formula & space group & method & magnetic moment [μ_B/atom] \\
\hline
Sc$_5$Co$_2$ & C2/c, No. 15 & r²SCAN & 0.00 \\
Pa$_3$Al & I4/mmm, No. 139 & r²SCAN & 0.00 \\
Sc$_2$ZnSi$_3$ & Fmmm, No. 69 & r²SCAN & 0.00 \\
BeHgSi$_2$P$_4$ & I-4, No. 82 & r2SCANh & 0.00 \\